Calculations on bis(tert-butylimido)bis(dimethylamido)molybdenum adsorbed on amorphous Si₃N₄ with 4.3×10¹⁴ cm⁻² NH₂ and 4.3×10¹⁴ cm⁻² NH (2.33 nm² cell) with transition-state theory on r2SCAN+rVV10 (remark: not checked against measurements; one patch of a glass that a learned potential made; the slab has a lower form) yield a Arrhenius activation energy of molecular desorption (250 °C) of 1.01 eV, a log10 of the prefactor of molecular desorption in s⁻¹ (250 °C) of 19.0, a log10 of the rate constant of molecular desorption in s⁻¹ (150 °C) of 7.0, a log10 of the rate constant of molecular desorption in s⁻¹ (250 °C) of 9.3, a log10 of the rate constant of molecular desorption in s⁻¹ (350 °C) of 10.9 and a log10 of the rate constant of molecular desorption in s⁻¹ (450 °C) of 11.9.

Calculations on a Zn vacancy defect in Ga1 In1 O4 Zn1 in P2/m (with its cations ordered, net spin 1 μB at charge -1 and 0 μB at charge -2) with HSE06 + one-dimensional multiphonon theory (remark: one charge is never the lowest (negative U); the carrier changes its orbital on the way; from an extrapolated curve; near or past the s-wave limit, so it only shows fast capture; such values missed their lab check badly, and real capture can be far faster) yield a direct multiphonon capture cross-section at 300 K (hole capture at charge -2) of 6.3e-13 cm², a direct multiphonon capture cross-section at 150 K (hole capture at charge -2) of 1.1e-12 cm², a direct multiphonon capture cross-section at 450 K (hole capture at charge -2) of 4.8e-13 cm², a direct multiphonon capture coefficient at 300 K (hole capture at charge -2) of 5.2e-06 cm³/s and an activation energy of the capture cross-section near 300 K (hole capture at charge -2) of -0.02 eV.

Calculations on the reaction AlH(acac)* → AlH* + acac* on Al-terminated RuAl(100) (acac: acetylacetonate) with optB88-vdW//rev-vdW-DF2 (remark: the same calculation in rev-vdW-DF2 missed its lab check; an earlier saddle may be higher; the saddle is mainly another motion than the bond's breaking) yield an activation barrier from the adsorbed reactant of 1.66 eV.

With HSE06, we obtain for interstitial Pd in diamond-cubic Ge in Fd-3m (in the lowest form on its migration path) (remark: the same calculation in r2SCAN missed its lab check) a lowest principal value of the elastic dipole (positive if it expands the crystal) (charge 0) of 5.0 eV, a middle principal value of the elastic dipole (positive if it expands the crystal) (charge 0) of 7.1 eV and a highest principal value of the elastic dipole (positive if it expands the crystal) (charge 0) of 7.1 eV.

With scalar-relativistic r2SCAN, we obtain for a free pair of neutral chromium and silver atoms (lowest electronic state found, relative to the separate atoms) (remark: not checked against measurements) an interaction energy (2 Å apart) of 0.462 eV, an interaction energy (2.2 Å apart) of -0.739 eV and an interaction energy (2.4 Å apart) of -1.182 eV.

With r2SCAN on r2SCAN+rVV10 geometries, we obtain for a surface O atom (bonded to 3 Zr, and to C of the adsorbate; 0.3 Å below the adsorbate-free surface's top heavy atom) beside intact adsorbed HCOOH on bare monoclinic-phase ZrO₂ (1̄11) substrate (coverage 0.75 per nm²) (remark: at best metastable, as a reacted form is lower) a Bader charge of O (ground state) of -1.30 e and a Bader charge of O (with the core hole, counting its charge) of -0.77 e.

With rev-vdW-DF2//r2SCAN+rVV10, we obtain for the reaction [C2H3O2]* + Ru(tmm)(CO)3 → [C2H3O2]Ru(tmm)(CO)2* + CO (Ru(tmm)(CO)3 = tricarbonyl(trimethylenemethane)ruthenium) at a full inhibitor layer of acetic acid (bound by AcOH + OH* → C2H3O2* + H2O; 5.7 per nm²), less one molecule per cell, on model of the native oxide film on cobalt, wurtzite CoO(0001) with bridging OH at a surface density of 5.7 nm⁻² (1.40 nm² cell) (remark: not checked against measurements; an unconfirmed saddle; this method nearly closes the oxide's gap) a transition-state energy (relative to the separated reactants) of 2.25 eV and an activation barrier (from the adsorbed state) of 2.83 eV.

Calculations on a single Mo adatom at an Bi-substituted close-packed step of Mo(110), with every second edge atom replaced by Bi with transition-state theory on PBEsol with r2SCAN+rVV10's prefactor (remark: the same calculation in r2SCAN+rVV10 missed its lab check on barriers; the adatom is metastable, as it's lower once it enters or rearranges the surface; the added element's arrangement is assumed; the prefactor is assumed, and may be tenfold off) yield a rate per path of descending the step by exchange (25 °C) of 150000 s⁻¹, a rate per path of descending the step by exchange (100 °C) of 3.9e+06 s⁻¹, a rate per path of descending the step by exchange (250 °C) of 1.7e+08 s⁻¹ and a rate per path of descending the step by exchange (400 °C) of 1.4e+09 s⁻¹.

Calculations on V_O + N near the interface of a-HfO₂ on a-In₃GaZn₂O₈ (0.5 Å into the amorphous In3GaZn2O8 from interface 2) with r²SCAN (remark: one site in one model; the defect moves or rebonds away from this site; a lower structure may be missing; includes a wider rearrangement of the stack; not checked against measurements) yield a binding energy (positive if bound) relative to a free N atom (charge +2 before and after) of 1.48 eV and a binding energy (positive if bound) relative to a free N atom (Fermi level at the VBM of amorphous In3GaZn2O8) of 1.77 eV.

With rev-vdW-DF2, we obtain for the reaction RuCp2(g) + 25/3 O3(g) → Ru(s) + 10 CO2(g) + 5 H2O(g) (remark: this method missed its lab check, putting depositions too far uphill) an electronic reaction energy of -63.71 eV, a reaction free energy with each gas at 1 bar (200 °C) of -67.09 eV, a reaction free energy with each gas at 1 bar (300 °C) of -67.89 eV and a reaction free energy with each gas at 1 bar (400 °C) of -68.67 eV.

Calculations on the gas-phase reaction AlH2(Me-amd) → AlH2(CH3NC(CH3)NCH2) + H (Me-amd: N,N'-dimethylacetamidinate) with PBE0-D3(BJ) (remark: not checked against measurements) yield a reaction enthalpy at 298 K of 349.8 kJ/mol and a reaction entropy at 298 K and 1 bar of 105 J/(mol K).

With transition-state theory on rev-vdW-DF2//r2SCAN+rVV10, we obtain for the reaction Mo(PhEt)2 → C16H19Mo* + H* (by C-H scission; Mo(PhEt)2 = bis(ethylbenzene)molybdenum) at a full inhibitor layer of acetylacetone (enol) (bound by Hacac → C5H7O2* + ½ H2; 2.7 per nm²), less one molecule per cell, on bare W(110) (1.48 nm² cell, gas at 10 Pa) (remark: not checked against measurements; assumes that the H is carried off; with estimated vibrations) a log10 of the net rate per site in s⁻¹, ignoring competing reactions (150 °C) of 4.2, a log10 of the net rate per site in s⁻¹, ignoring competing reactions (250 °C) of 4.1 and a log10 of the net rate per site in s⁻¹, ignoring competing reactions (350 °C) of 4.0.